Calculated properties

* N₂OTaY (Pmc2₁, #26), (110)-oriented surface, film 9.4 angstroms in thickness: HSE06 E_vac − E_VBM 6.5 eV
* HfO₄Zn₂ (Pbam, #55), (010)-oriented surface, film 4.8 angstroms in thickness: PBEsol E_vac − E_VBM 6.0 eV
* AsIn₅NP₃ (R3m, #160), (112̄0)-oriented surface, film 8.1 angstroms in thickness: WC E_vac − E_VBM 5.1 eV
* BrNaO₂ (P2₁/c, #14), (010)-oriented surface, film 17.0 angstroms in thickness: HISS E_vac − E_VBM 6.1 eV